First-principles data

Task: estimate the DFT-r2SCAN result for a defect pair of Ge incorporated on the Ga sublattice and a native O interstitial (Ge_Ga–O_i) in monoclinic Ga2O3 (charge +1, at a 6-fold site of Ga and a 3-fold site of O, C1 symmetry, atom: the defect's O, with 1 O and 1 Ge as neighbours).
Answer: O–O–Ge bond angle 111 degrees